formula, symmetry, case, theory, remark, result
orthorhombic C₃Mn₇, "Pnma, No. 62", (101) slab, RPBE, relaxed again to a volume 10% smaller than its try's, adsorption energy of H by RPBE -0.68 eV; adsorption energy of N by RPBE -1.28 eV; adsorption energy of H less that of N by RPBE 0.594 eV
Hf4N3, R3m, -, r²SCAN, -, largest atomic moment 0.10 μB; magnetisation 0.09 T; size of the spin polarisation at Fermi level 69 %
hexagonal AlInO₃, "P6₃/mmc, No. 194", -, a fit to the RPA's screening (on r2SCAN's bands), -, inverse range of the screening 1.45 Å⁻¹
trigonal GaGeMo, "P3₂12, No. 153", (0001) slab, r²SCAN, -, surface energy 1.96 J/m²
CaCdSi2P4, I-4, -, r2SCAN+rVV10, -, net moment 0.00 μB per atom
orthorhombic BaS₃Te, "Pnma, No. 62", (011) slab, r²SCAN, "on (011), next to S and Te", energy of H2's fragments side by side in r2SCAN 1.27 eV
tetragonal NiSi₃Sr, "I4mm, No. 107", element: Ni, "r2SCAN, initial state alone", -, mean initial-state estimate of the Ni 2p3/2 binding energy 853.08 eV; range of the initial-state estimates of Ni 2p3/2 over the sites 0.00 eV
trigonal CdTe₅Zn₄, "P3m1, No. 156", P atom occupying a Te lattice site (P_Te), "r2SCAN+rVV10, against HSE06's band edges", -, "defect's acceptor level, above the valence-band top 0.31 eV; defect's deepest level, from the nearer band edge 0.31 eV"
AuCu3-type GdSn₃, -, -, r²SCAN, -, mean energy of a set of vacancies 0.20 eV
Na3W2N5, I41, -, "an optimally tuned hybrid (PBE-based, with a spin-orbit correction)", -, "computed excess of the least direct gap over the band gap, by the optimally tuned hybrid 0.06 eV"
Hf2Zn, I4/mmm, -, r2SCAN+rVV10, -, elongation of the equilibrium shape 1; flatness of the equilibrium shape 1.06; share of the equilibrium shape on its main form of face 27.4 %; mean surface energy of the equilibrium shape 2.24 J/m²; formation energy of a 5 nm particle 0.128 eV per atom; sphericity of the equilibrium shape 0.97
monoclinic diindium pentatelluride, "Cc, No. 9", -, HSE06+D3, -, computed least direct gap 1.55 eV; computed band gap with spin-orbit coupling 1.29 eV; density 6.30 g/cm³; energy above competing phases 0 meV/atom
monoclinic O₅PaV, "C2/c, No. 15", -, r²SCAN, -, net moment 0.00 μB per atom
rhombohedral AlCdSSb, "R3m, No. 160", -, HSE06, -, computed band gap 1.04 eV
Li3GdS3, P-31m, (0001) surface, r²SCAN, -, surface energy 0.32 J/m²
triclinic Hf₇N₈, "P-1, No. 2", slab: large, r²SCAN, -, adsorption energy of NH3 by r2SCAN -0.98 eV
AgZn2AlTe4, I-4, -, r2SCAN+rVV10, -, volume 29.1 Å³ per atom
half-Heusler CoNbSn, -, -, HSE06, -, computed band gap 1.45 eV
diamond cubic Si, Fd-3m, Mg on Si's site, "the study of a defect (r2SCAN, against HSE06's band edges)", -, "defect's formation energy in mid-gap, under the growth that favours it 2.94 eV"
Ca2Zn(PO4)2, C2/m, (001) surface, r²SCAN, -, surface energy 0.43 J/m²
tetragonal O₆Rh₂W, "P4₂/mnm, No. 136", -, PBEsol, -, energy of formation -1.40 eV per atom
SrMg8Hg3S12, P1, -, r2SCANh, -, net moment 0.00 μB per atom
orthorhombic GeIrSc, "Pnma, No. 62", -, r2SCAN+rVV10, -, volume 16.5 Å³ per atom
orthorhombic BeSiN2, Pna21, -, HSE06, -, computed least direct gap 6.66 eV